crystal; case; functional; remark; result
SiGe (F-43m) with Be on 6.25% of the Si sites (1.5×10²¹ cm⁻³); ordered alloy, periodic array of neutral dopants, at the undoped r2SCAN lattice, no spin-orbit coupling; TASK on r2SCAN geometries; not checked against measurements; hole–dopant coupling strength (RMS matrix element × cell volume, Δk = 0.80 Å⁻¹, 0.36 eV from the VBM) 120 eV Å³
AlSb (F-43m) at a substitutional Ge doping level of 5.4×10²⁰ cm⁻³ (Sb-site dopant fraction x = 3.12%); non-SOC calculation, ordered array of charge-neutral dopants, undoped r2SCAN+rVV10 cell parameters; TASK on r2SCAN geometries; not checked against measurements; hole–dopant coupling strength (RMS matrix element × cell volume, Δk = 0.51 Å⁻¹, 0.21 eV from the VBM) 44 eV Å³
GaSb (F-43m) at a substitutional Ca doping level of 5.5×10²⁰ cm⁻³ (Ga-site dopant fraction x = 3.12%); periodic array of neutral dopants, undoped r2SCAN+rVV10 lattice, site symmetry 3m, no SOC; LAK on r2SCAN geometries; "not checked against measurements; another form is close in energy, and other methods may prefer it"; hole–dopant coupling strength (RMS matrix element × cell volume, Δk = 0.52 Å⁻¹, 0.30 eV from the VBM) 94 eV Å³
SiGe (F-43m) at a substitutional Be doping level of 7.3×10²⁰ cm⁻³ (Ge-site dopant fraction x = 3.12%); ordered alloy, periodic dopants in charge state q = 0, undoped lattice parameters from r2SCAN, w/o SOC; TASK on r2SCAN geometries; not checked against measurements; hole–dopant coupling strength (RMS matrix element × cell volume, Δk = 0.57 Å⁻¹, 0.34 eV from the VBM) 93 eV Å³
BP (F-43m) with Si on 6.25% of the P sites (2.7×10²¹ cm⁻³); periodic array of neutral dopants, at the undoped r2SCAN lattice, no spin-orbit coupling; TASK on r2SCAN geometries; not checked against measurements; hole–dopant coupling strength (RMS matrix element × cell volume, Δk = 0.98 Å⁻¹, 0.48 eV from the VBM) 82 eV Å³
SiGe (F-43m) at a substitutional Be doping level of 3.7×10²⁰ cm⁻³ (Si-site dopant fraction x = 1.56%); ordered alloy, periodic dopants in charge state q = 0, undoped lattice parameters from r2SCAN, w/o SOC; r2SCAN; not checked against measurements; hole–dopant coupling strength (RMS matrix element × cell volume, Δk = 0.49 Å⁻¹, 0.26 eV from the VBM) 72 eV Å³
C-substituted AlAs (F-43m, As-site dopant fraction 6.25%, dopant concentration 1.4×10²¹ cm⁻³); non-SOC calculation, ordered array of neutral impurities, host at its undoped r2SCAN lattice constants; TASK on r2SCAN geometries; not checked against measurements; hole–dopant coupling strength (RMS matrix element × cell volume, Δk = 0.78 Å⁻¹, 0.18 eV from the VBM) 63 eV Å³
AlSb (F-43m) at a substitutional Si doping level of 5.4×10²⁰ cm⁻³ (Sb-site dopant fraction x = 3.12%); non-SOC calculation, ordered array of charge-neutral dopants, undoped r2SCAN+rVV10 cell parameters; r2SCAN; not checked against measurements; hole–dopant coupling strength (RMS matrix element × cell volume, Δk = 0.51 Å⁻¹, 0.21 eV from the VBM) 30 eV Å³
AlSb (F-43m) at a substitutional Ge doping level of 2.7×10²⁰ cm⁻³ (Sb-site dopant fraction x = 1.56%); non-SOC calculation, ordered array of charge-neutral dopants, undoped r2SCAN+rVV10 cell parameters; TASK on r2SCAN geometries; not checked against measurements; hole–dopant coupling strength (RMS matrix element × cell volume, Δk = 0.44 Å⁻¹, 0.16 eV from the VBM) 42 eV Å³
zinc-doped GaAlAs2 (P-4m2) containing 6.8×10²⁰ cm⁻³ of substitutional Zn_Ga (6.25% of that sublattice); ordered alloy, periodic dopants in charge state q = 0, undoped lattice parameters from r2SCAN, w/o SOC; r2SCAN; not checked against measurements; hole–dopant coupling strength (RMS matrix element × cell volume, Δk = 0.55 Å⁻¹, 0.21 eV from the VBM) 8 eV Å³
diamond (Fd-3m) with B on 0.781% of the C sites (1.4×10²¹ cm⁻³); periodic array of neutral dopants, at the undoped r2SCAN lattice, no spin-orbit coupling; TASK on r2SCAN geometries; not checked against measurements; hole–dopant coupling strength (RMS matrix element × cell volume, Δk = 0.76 Å⁻¹, 0.51 eV from the VBM) 21 eV Å³